{"compound": "c-CH2CH2CH2CH2CH2CH2 on Ti5Si3(0001) with mixed Si/Ti termination", "method": "optB88-vdW//rev-vdW-DF2", "remark": "the same calculation in rev-vdW-DF2 missed its lab check; the program warned about an electronic state", "chemisorption or physisorption energy (negative if bound) [eV]": -0.78, "formation energy with CH4(g) and H2(g) as reference states [eV]": 3.05}
{"compound": "solution-phase reaction HCl + Zr(OH)(OSiH3)3 → SiH3(OH) + ZrCl(OH)(OSiH3)2 (solvent: water)", "system": "undissociated molecules at 1 mol/L in pure water, no explicit solvent", "method": "DLPNO-CCSD(T)/CBS//B3LYP-D4 plus ωB97M-V/SMD solvation", "remark": "checked against only a few measurements", "reaction free energy at 25 °C [kJ mol⁻¹]": -20.9}
{"compound": "amorphous multicomponent oxide with In, Ga and Zn cations in a mole ratio of 1:4:1", "system": "Ga atom (bonded to 4 O; 3.29 Å from the defect) at interstitial H (charge -1; as H on metal; nearest metals Ga at 1.8 Å, In at 1.9 Å, Ga at 2.2 Å, Ga at 3.2 Å and Ga at 3.3 Å)", "method": "HSE06 on r2SCAN geometries", "remark": "such values missed their lab check; a learned potential made the glass; usually not the lowest form at this charge; includes a lasting rearrangement of the glass", "⁷¹Ga C_Q [MHz]": -14.2}
{"compound": "surface reaction WO2Cl2(ads) + Si(CH3)3(ads) → WO2Cl(ads) + SiCl(CH3)3(ads) on W(110)", "method": "r2SCAN+rVV10//rev-vdW-DF2", "remark": "this method puts whole depositions too far uphill; a pose with a barely broken bond is lower", "ΔE_rxn (species adsorbed separately) [eV]": 1.04}
{"compound": "amorphous In-Ga oxide (In:Ga = 1:2)", "system": "In atom (bonded to 6 O; to 5 O without the defect; 2.28 Å from the defect) at an O vacancy holding two H (charge +2; as one H on metal and a hydroxyl; the missing O was bonded to 2 In and 1 Ga; nearest metals Ga at 1.9 Å, In at 2.3 Å, In at 2.4 Å, In at 3.4 Å and Ga at 3.5 Å)", "method": "LAK on r2SCAN geometries", "remark": "such values missed their lab check, which had only other elements; a learned potential made the glass; includes a lasting rearrangement of the glass", "¹¹⁵In quadrupolar coupling constant C_Q [MHz]": -279}
{"compound": "F on O's site in amorphous In-Zn oxide (In:Zn = 5:1)", "system": "mean over sites", "method": "HSE06 + transition-state theory with r2SCAN prefactors", "remark": "a learned potential made the glass; not checked against measurements; a lower hop is often missed; one hop doesn't show how mobile it is", "log10(rate/s⁻¹) of the lowest-barrier F hop to a new site, q = +1, T = 100 °C": -8.4, "log10(rate/s⁻¹) of the lowest-barrier F hop to a new site, q = +1, T = 250 °C": -2.4, "log10(rate/s⁻¹) of the lowest-barrier F hop to a new site, q = +1, T = 400 °C": 0.9}
{"compound": "H-saturated 4H-SiC(000-1) (one H on each topmost C) after 8.1 H/nm² of adsorption", "system": "removal of one surface atom as CH4(g), 0.98 nm² cell", "method": "HSE06//r2SCAN+rVV10", "remark": "not checked against measurements; a rebuilt layer, which a real surface needn't reach; an upper bound; on the hexagonally stacked one of this polytype's two terraces", "lowest-energy removal cost among the sites examined, any ligands taken off the surface [eV]": 0.89}
{"compound": "amorphous-phase In2O3", "system": "O atom (bonded to 3 In; 2.91 Å from the defect) at interstitial H (charge +1; as a hydroxyl; nearest metals In at 2.6 Å, In at 2.7 Å, In at 2.7 Å, In at 2.9 Å and In at 2.9 Å)", "method": "r²SCAN", "remark": "such values missed their lab check; a learned potential made the glass", "C_Q(¹⁷O) [MHz]": 2.63, "asymmetry parameter η of the electric field gradient tensor": 0.49}
{"compound": "Si (silicon)", "system": "point defect Ag_Si, charge +1, spin 1, about Cs symmetry, nucleus: Si with 4 Si at 2.35 to 2.36 Å, 5.84 Å from the atom with the most spin, mean of 4 alike", "method": "PBEsol on HSE06 geometries", "remark": "the ground state is unsure", "integrated spin magnetization in the atom's Voronoi volume [electrons]": 0.016}
{"compound": "rutile-phase TiO2 containing 1 V in place of Ti and 1 N in place of O per 16 formula units", "system": "lowest arrangement found, stress-free, space group Cm, the ideal rutile cell's axes a ≤ b", "method": "PBEsol on r2SCAN+rVV10 geometries", "remark": "not checked against measurements", "average Born effective charge of Ti along the a axis [e]": 6.24, "bb component of the Born effective charge tensor averaged over Ti sites [e]": 6.24, "⟨Z*cc⟩ of Ti [e]": 7.56, "average Born effective charge of V along the a axis [e]": 5.51, "bb component of the Born effective charge tensor averaged over V sites [e]": 5.51, "⟨Z*cc⟩ of V [e]": 5.71}
{"compound": "hydrogenated amorphous carbon (a-C:H) with 36% H (modelled as C96H54)", "system": "reaction C=C + HBr → C(Br)-CH of one molecule with one C=C bond, at one 1.34 Å bond picked as typical, with the attacked C bonded to 1 H and 2 C, and the double bond's other C to 3 C at angles of 114° and 123° to the bond", "method": "rev-vdW-DF2 on r2SCAN+rVV10 geometries", "remark": "barely checked against measurements; the glass is a bond-switching model; probably about 0.2 eV too low, to judge by coupled cluster on molecules; the highest of 2 saddles", "barrier height ΔE‡ relative to the infinitely separated molecule and glass [eV]": 1.59}
{"compound": "orthorhombic yttrium fluoride", "space_group": "Pnma", "system": "point defect P_i, in the growth that favours it most, with chemical potentials relative to the elements of 0 eV for P", "method": "r2SCAN with HSE06 band edges", "remark": "a lower state may be missing; not checked against measurements", "E_f(q = +2, EF = E_VBM) [eV]": -3.26, "E_f(q = +1, EF = E_VBM) [eV]": 1.14, "E_f(q = 0, EF = E_VBM) [eV]": 6.60, "E_f(q = -1, EF = E_VBM) [eV]": 12.76, "E_f(q = -2, EF = E_VBM) [eV]": 20.30, "E_f(q = -3, EF = E_VBM) [eV]": 27.62}
{"compound": "reaction of the OH⁻ anion with Si(GeH3)(OH)F–GeH3 (model compound for SiGe) that cleaves the Si–Ge linkage in water", "system": "3 further explicit waters, etchant at 1 mol/L, associative path", "method": "PBE0-D3(BJ)/SMD//B3LYP-D4", "remark": "this method missed its lab check", "Gibbs free energy change from the separated reactants to the product complex at 25 °C [kJ mol⁻¹]": -106.0}
{"compound": "bare monoclinic WO3(001) substrate", "system": "ordered monolayer of the carboxylic acid C7HF5O2 (R-COOH → RCOO* + H*, R = pentafluorophenyl, H* on a surface anion), 1.84 molecules per nm², 1 per cell", "method": "rev-vdW-DF2", "remark": "this kind of calculation missed its lab check; protons moved, so the layer isn't quite the equation's product", "d_SAM (top uncoated-surface atom to top adsorbate atom, excl. H) [Å]": 4.4}
{"compound": "clean InAs(110)", "system": "reaction AsH3(g) → AsH2* + H* (dissociative adsorption; AsH2 goes to the In atom and H to the As atom) at two bonded surface atoms (bare In and bare As), 1.57 nm² cell", "method": "transition-state theory on HSE06-D3(BJ)//r2SCAN+rVV10", "remark": "r2SCAN+rVV10 missed its lab check on barriers", "log10 of the gas-surface reaction rate in s⁻¹ per free site at a reactant gas pressure of 1 Torr and 400 °C": -1.1, "log10 of the gas-surface reaction rate in s⁻¹ per free site at a reactant gas pressure of 1 Torr and 550 °C": -0.4, "log10 of the gas-surface reaction rate in s⁻¹ per free site at a reactant gas pressure of 1 Torr and 700 °C": 0.2, "log10[k(400 °C)/s⁻¹], starting from the adsorbed state": 3.5, "log10[k(550 °C)/s⁻¹], starting from the adsorbed state": 5.1, "log10[k(700 °C)/s⁻¹], starting from the adsorbed state": 6.3}
{"compound": "W substituting for Sc at the coincidence interface of Al3Sc(111) with O-terminated α-quartz SiO2(0001)", "system": "one solute atom per 0.87 nm², matched at 3:4 surface cells, rotated by 30°, SiO2 strained by 1.7% and 1.7%", "method": "GGA-PBEsol", "remark": "not checked against measurements; an idealized interface, with no sites tried inside the SiO2; the partner has distorted; a lower structure may exist", "E_seg,min (from a substitutional site in bulk Al3Sc, negative if bound) [eV]": -0.62}
{"compound": "bare CoSi2(111), ending in a Si-Co-Si trilayer", "system": "C atom (in a molecule with no bond to the surface; bonded to 2 H, C and Ga; one of 3 alike) of intact adsorbed GaEt3, coverage 0.91 per nm²", "method": "r2SCAN on r2SCAN+rVV10 geometries", "remark": "at best metastable, as a reacted form is lower; a charge-transfer final state, so the main line may lie higher", "Bader charge on core-ionised C, counting the hole's positive charge [e]": -1.15, "gain in QTAIM electron population of the adsorbate due to the core hole (exaggerates the charge transfer)": 0.43}
{"compound": "cubic yttrium oxide", "system": "N_O-N_O complex, charge -1, spin 1/2, about C2 symmetry, nucleus: O with 4 Y at 2.28 to 2.32 Å, 4.59 Å from the atom with the most spin, mean of 2 alike", "method": "DD-PBE0 on HSE06 geometries", "remark": "this charge is never the stable one", "isotropic hyperfine parameter a for ¹⁷O [MHz]": -3.99, "¹⁷O anisotropic hfi parameter (A∥ − a)/2 [MHz]": -1.44, "e²qQ/h for ¹⁷O [MHz]": -0.73, "integrated spin magnetization in the atom's Voronoi volume [electrons]": 0.008}
{"compound": "reaction of Sc(N(CH3)2)3 with BH3 in the gas phase to give ScH(N(CH3)2)2 and BH2N(CH3)2", "method": "PW6B95-D3(BJ)//ωB97X-D3(BJ)", "remark": "not checked against measurements", "molar reaction enthalpy ΔrH at T = 298 K [kJ mol⁻¹]": -71.8}
{"compound": "encounter complex in the gas-phase protolytic reaction of WOF4 with PH3 yielding WO(PH2)F3 and HF", "system": "singlet", "method": "ωB97X-D3(BJ)", "H-F bond distance (bond that forms during the reaction) [Å]": 3.28, "H-F Mayer bond order (bond formed by the reaction)": 0.00}
{"compound": "ZrO2", "space_group": "P42/nmc", "system": "cleavage on the (100) plane, tetragonal structure, cut between atomic planes 1.80 Å apart, with Zr and O outermost on both sides", "method": "r2SCAN+rVV10 on r2SCAN geometries", "remark": "not checked against measurements; may depend on the slab's thickness", "relaxed work of separation W_sep in the 1×1 surface cell (both surfaces combined) [J m⁻²]": 3.36}
{"compound": "Re adatom on Ta(110)", "system": "unreacted with the surface", "method": "GGA-PBEsol", "remark": "the same calculation in r2SCAN+rVV10 missed its lab check", "atomic binding energy to the surface, referenced to the atom in vacuum (positive if bound) [eV]": 7.61}
{"compound": "single zirconium atom on free-standing monolayer 1H-MoS2 with O in place of both S atoms of one column", "method": "RPBE on r2SCAN+rVV10 geometries", "remark": "the same calculation in r2SCAN+rVV10 missed its lab check; a lower state that displaces an atom of the sheet isn't counted", "E_ads at the most favorable site, referenced to the isolated atom, positive for binding [eV]": 3.52, "energy of the most strongly bound site measured from the adatom state on the pristine sheet [eV]": -1.00}
{"compound": "fourth transition state in the aqueous oxidation of the Cd-Se bond of Cd(OH)(H2O)2-SeH (a cluster model of CdSe) by Br2", "system": "3 further explicit waters, etchant at 1 mol/L, multistep oxidation; at this point: Cd-Br forms", "method": "B3LYP-D4/C-PCM", "Cd–Se distance to the leaving group [Å]": 2.734, "imaginary frequency (absolute value) [cm-1]": 33, "d(Cd–Br) of the forming bond [Å]": 3.252, "angle between the incoming and leaving groups at the reaction center [°]": 54}
{"compound": "freestanding (111)-oriented Hf0.5Zr0.5O2 thin film 6 cation layers thick, cut from the ferroelectric orthorhombic Pca2_1 phase", "system": "polar axis c, Hf and Zr in alternate planes, 1×2 cell, with 2 × (OH⁻ added on the positive face and H⁺ added on the negative face), doped with 2 La for Hf and 1 O vacancy per 91 Å² cell, dopants in the middle layers", "method": "r2SCAN+rVV10", "remark": "not checked against measurements", "dopant-induced mean bond-vector change of cation layer 1 (layers counted from the polarization's positive face) [Å]": 0.03, "dopant-induced mean bond-vector change of cation layer 2 (layers counted from the polarization's positive face) [Å]": 0.06, "dopant-induced mean bond-vector change of cation layer 3 (layers counted from the polarization's positive face) [Å]": 0.21, "dopant-induced mean bond-vector change of cation layer 4 (layers counted from the polarization's positive face) [Å]": 0.23, "dopant-induced mean bond-vector change of cation layer 5 (layers counted from the polarization's positive face) [Å]": 0.06, "dopant-induced mean bond-vector change of cation layer 6 (layers counted from the polarization's positive face) [Å]": 0.02}
{"compound": "V2AlC (vanadium aluminum carbide)", "space_group": "P63/mmc", "system": "Ga diffusing by the vacancy mechanism, on Al's site, paired with a vacancy of Al", "method": "PBEsol on r2SCAN geometries", "remark": "the same calculation in r2SCAN missed its lab check; diffusion in real samples may be far faster", "Ea for diffusion, equilibrium cv, vs. bulk Al [eV]": 3.67}
{"compound": "the second transition state in the aqueous cleavage of the Si-O bond of Si(OSiH3)(OH)F-OSiH3 (a cluster model of SiO2) by HO2⁻ (keeping its O-O bond)", "system": "3 further explicit waters, etchant at 1 mol/L, associative path; at this point: Si-O breaks", "method": "B3LYP-D4/C-PCM", "Si–O distance to the leaving group [Å]": 2.479, "imaginary frequency (absolute value) [cm-1]": 105}
{"compound": "CuAu-I ordered InGaAs2", "space_group": "P-4m2", "system": "C on As's site next to C on As's site, In and Ga in alternate (001) planes (the real alloy is mostly random), charge +2, C1 symmetry", "method": "r²SCAN", "length of the defect's C-C bond from a single-k-point calculation in a supercell of 64 sites [Å]": 1.255, "total spin magnetic moment [Bohr magnetons]": 0}
{"compound": "the product complex of the gas-phase protolysis Hf(N(CH3)2)3Cp + HCOOH → Hf(N(CH3)2)2(HCOO)Cp + HN(CH3)2", "system": "singlet", "method": "ωB97M-V//ωB97X-D3(BJ)", "remark": "not checked against measurements", "enthalpy minus the summed enthalpies of the isolated reactants, all at 298 K [kJ mol⁻¹]": -158.1}
{"compound": "one Sc atom filling a single Ir vacancy 0.3 Å beneath the Al/Ir-terminated (110) facet of IrAl", "method": "RPBE on rescaled rev-vdW-DF2 geometries", "remark": "the same calculation in rev-vdW-DF2 missed its lab check on pure metals", "E_sub (Sc replacing Ir, solid Sc and Ir as references) [eV]": -0.24, "energy of segregation from the corresponding site 4.4 Å deep to this site (negative if favorable) [eV]": -1.60}
{"compound": "rock-salt lead sulfide", "system": "point defect Ca_Pb", "method": "DD-RSH-CAM", "remark": "this method missed its lab check", "only thermodynamically stable charge state [e]": 0.00}
{"compound": "amorphous Ga-Zn oxide (Ga:Zn = 1:1)", "system": "O atom (neighbours Ga at 1.84 Å (which has 4 O), Ga at 1.85 Å (3 O), Ga at 1.89 Å (5 O); 3.17 Å from the defect) at an O vacancy holding one H (charge 0; as H on metal; the missing O was bonded to 2 Ga and 1 Zn; nearest metals Ga at 1.7 Å, Ga at 1.9 Å, Zn at 2.3 Å, Zn at 3.0 Å and Zn at 3.3 Å)", "method": "LAK on r2SCAN geometries", "remark": "a learned potential made the glass; it may ionize in a larger cell; this form is never the stable one in HSE06", "atomic s spin population ρs in the PAW sphere [electrons]": 0.010, "α minus β p-electron population in the atom's PAW sphere [electrons]": 0.042}